r²SCAN+rVV10 gives the etch step *ReF5 + *F → ReF6(g) (the Re is an adatom, and takes F from the terrace) on Re(0001) bearing 8.6 terrace F per nm² (1.05 nm² supercell) (remark: the open-shell product is less sure) a ΔZPE for the step to the separated products of 0.00 eV.
r²SCAN+rVV10 gives the etch step XeF2(g) → F (on 1 Si) + XeF (on 1 Si) (XeF2 breaking its Xe-F bond) on clean CoSi2(111) surface terminated by a Si-Co-Si trilayer (1.10 nm² supercell) a ZPE(product) − ZPE(separated reactants) of 0.02 eV.
r²SCAN+rVV10 predicts that the reaction AsH2* + H* → AsH* + H2(g) (elimination from an adsorbed fragment; the group's H leaves with the other site's H, and its As atom bonds to that site) at the two atoms of one dimer (Si-AsH2 and Si-H) on otherwise H-terminated Si(001)-(2×1) (2.36 nm² supercell) has a zero-point vibrational contribution to the energy of reaction to the separated products of -0.14 eV.
r²SCAN+rVV10 predicts that the reaction SiH4(g) → SiH3* + H* (dissociative adsorption) at neighbouring atoms of two dimers in one row (bare Ge and bare Ge) on bare Si(001)-2×1 surface (2.36 nm² supercell) (remark: a state with two lone dangling bonds may have a lower, spin-polarized form) has a ZPE contribution to the overall reaction energy, from the separated reactants to the product of 0.04 eV.
r²SCAN+rVV10 gives the reaction Hf-O + HCl → Hf-Cl + H-O of one molecule with one Hf-O bond in amorphous HfSiO4 (at one 2.16 Å bond picked as typical, with the attacked Hf bonded to 7 O, and the leaving O to 1 Si and 2 Hf at angles of 91° and 137° to the bond) (remark: a learned potential made the glass; the attacked bond doesn't fully break) a ZPE(products) − ZPE(free reactant molecule) − ZPE(empty glass) of 0.12 eV.
r²SCAN+rVV10 gives the etch step *HfF4 + HF(g) → *HfF4-F + H (on 1 O) (HF splitting its H-F bond) on amorphous-phase HfO2, θ(F) = 6.7 nm⁻² (site with one Hf atom initially bonded to three O (1.96, 2.03, 2.03 Å) and four F (2.16, 2.18, 2.25, 2.43 Å), 1.19 nm² surface cell) (remark: one patch of a glass that a learned potential made; one site of one small amorphous model; other bonds change too; the product isn't quite the equation's; the surface is metastable, as it has a lower form) a ZPE(product) − ZPE(separated reactants) of 0.12 eV.
r²SCAN+rVV10 gives the etch step HBr(g) → Br (on 1 Al) + H (on 1 O) (HBr splitting its H-Br bond, starting over Al and O) on unmodified α-Al2O3(0001) surface (1.37 nm² supercell) a ZPE(product) − ZPE(separated reactants) of 0.18 eV.
r²SCAN+rVV10 gives the etch step *AlCl + *Cl → AlCl2(g) (the Al is an adatom, and takes Cl from the terrace) on Al(111) bearing 3.6 terrace Cl per nm² (1.10 nm² supercell) (remark: another form of the site takes a further ligand with no barrier; other bonds change too; the open-shell product is less sure) a ΔZPE for the step to the separated products of -0.02 eV.